Experiment gives NiAl3 (Pnma) a formation enthalpy of -150.6 kJ/mol. We ran r2SCAN on NiAl3 (space group Pnma) and found that its formation energy from the elements is -0.4 eV per atom. When HfSeS (space group R3m) is calculated with vdW-DF-cx, the formation energy from the elements is -1.5 eV per atom.